compound; symmetry; functional; density [g/cm³]; energy above competing phases [meV/atom]; lab value
hexagonal CsMnCl3 (cesium manganese chloride); P63/mmc; r2SCAN+U; 3.35; -22; CsMnCl3 (CsMnCl3 I (rhombohedral, 9-layer), R-3m): density = 3.48 g/cm³ (immersion)